Compound & Symmetry & Functional & Remark & Result \\
\hline
Cs2CrO3 & C2/m & r2SCAN+U & - & calculated min. direct gap 1.91 eV \\
elpasolite Cs2NaScBr6 & Fm-3m & r²SCAN & - & ion-clamped dielectric constant (r²SCAN) 3.17 \\
SrNi$_{3}$Pd$_{2}$Sb$_{3}$ & #63 & r²SCAN & - & density ρ 8.14 g/cc; E$_{coh}$ per atom 3.98 eV per atom; DOS at the Fermi level 0.53 per eV per atom \\
Li$_{2}$Be(NH$_{2}$)$_{4}$ & #121 & HSE & - & atomic volume 8 Å^3/atom \\
Rb$_{2}$MgHfS$_{4}$ & #5 & r2SCAN+rVV10 & - & atomic volume 31 Å^3/atom \\
Rb$_{3}$FeCl$_{5}$ & #63 & r2SCAN+U+rVV10 & - & density ρ 3.25 g/cc; E$_{compound}$ − E$_{competing}$ phases 65 meV per atom \\
potassium calcium chloride & #161 & r2SCAN+rVV10 & - & calculated min. direct gap 6.06 eV \\
CsFeSbBr$_{6}$ & #2 & r2SCAN+rVV10 & the magnetic order is undecided & magnetic moment per atom 0.4 μ_B/atom \\